DFT results

| compound | symmetry | method | remark | result |
|---|---|---|---|---|
| tetragonal IrRh6Ni | P4/mmm | DFT-r2SCAN | - | net magnetization 0.00 μB/atom |
| LaGeO3Cl | C2/m | DFT-r2SCAN | - | distance to the convex hull 60 meV/atom; cohesive energy per atom 5.54 eV/atom; density 5.05 g/cm³ |
| hexagonal NiFe3Mo2 | P6_3/mmc | DFT-r2SCAN | - | imaginary dielectric function ε_2 (interband only) at 3 eV 20; imaginary dielectric function ε_2 (interband only) at 5 eV 10 |
| orthorhombic yttrium fluorosulfide | Pnma | r²SCAN shifted to the HSE06 gap | - | RI (long-wavelength limit) 2.04; ε_inf 4.17; index of refraction n for 589 nm light 2.11; Δn(λ → ∞) 0.337; birefringence (λ = 589 nm) 0.401; Abbe coefficient 20 |
| trigonal Sn2In6Ca | P-3m1 | DFT-r2SCAN | - | elastic constant C11 59.3 GPa; elastic constant C12 50.2 GPa; elastic constant C13 22.7 GPa; elastic constant C33 76.4 GPa; elastic constant C44 6.4 GPa; elastic constant C14 1.1 GPa |
| BaPdSn | P213 | DFT-r2SCAN | - | elastic constant C11 69.8 GPa; elastic constant C12 41.3 GPa; elastic constant C44 17.5 GPa |
| rhombohedral U3LiK3S8 | R-3m | r²SCAN+rVV10 | - | absolute value of eQV_zz/h at the lithium nucleus 0.036 MHz; highest pure quadrupole resonance frequency of lithium 0.018 MHz |
| monoclinic Ag2PdN4O8 | P2_1/c | DFT-r2SCAN | - | E(VB) − E(VB−1) 0.00 eV |
| monoclinic Au3RuLa4 | Pm | DFT-r2SCAN | - | modulus of rigidity (G) 18.8 GPa; modulus of elasticity in tension 51.6 GPa; Poisson's ratio ν 0.37; density 9.66 g/cm³; inverse volume compressibility 66.7 GPa; universal anisotropy index (5G_V/G_R + K_V/K_R − 6) 0.34 |
| MgHgSe2 | Pmn21 | r²SCAN+rVV10 | - | elastic constant C44 21.6 GPa; elastic constant C55 22.4 GPa; elastic constant C66 7.9 GPa |
| LaPtGa2Al4 | P4/mmm | DFT-r2SCAN | - | mean net atomic charge of La from Bader analysis 1.42 e; mean net atomic charge of Pt from Bader analysis -4.46 e; mean net atomic charge of Ga from Bader analysis -1.78 e; mean net atomic charge of Al from Bader analysis 1.65 e |
| orthorhombic AlAgMg | Imma | DFT-r2SCAN | metallic, and in good metals electrons carry most of the heat | bulk-to-shear modulus ratio 1.74; longitudinal sound velocity 5.46 km/s; S-wave velocity V_S 3.11 km/s; v_m 3.46 km/s; Θ_D 392 K; theoretical minimum κ_L 0.94 W/(m·K) |
| tetragonal Ga2AuLa3 | P4/mmm | DFT-r2SCAN | - | number of 5d electrons per lanthanum atom in filled states 2.2; occupied La 5d band center relative to the Fermi level -2.05 eV; number of 4f electrons per lanthanum atom in filled states 0.2; occupied La 4f band center relative to the Fermi level -1.32 eV; number of 5d electrons per gold atom in filled states 9.6; occupied Au 5d band center relative to the Fermi level -4.75 eV |
| Ce2Ti2SiO9 | C2/m | r²SCAN+U | - | electron DOS mass m_de 5.2 m_e; effective density of states for electrons at T = 300 K 3e+20 cm⁻³; energy difference from the first conduction band to the next with the same spin 0.29 eV; valence band DOS mass 27 m_e; N_V (300 K) 3.5e+21 cm⁻³; VB1–VB2 splitting in the spin channel of the VBM 0.18 eV |
| orthorhombic Al5Y3 | Cmcm | DFT-r2SCAN | - | mean net atomic charge of Y from Bader analysis 1.46 e; mean net atomic charge of Al from Bader analysis -0.88 e |
| tetragonal MnScAsO | P4/nmm | DFT-r2SCAN | - | formation enthalpy -1.95 eV/atom |